First-principles data

GGA-PBEsol run on Si at the Σ17 (410)[001] symmetric tilt grain boundary in fcc Cu, 1.26 solute atoms per nm² (remark: the same calculation in r2SCAN missed its lab check) finished: segregation energy from its most stable site in bulk Cu (negative if bound) (most stable site) = -0.33 eV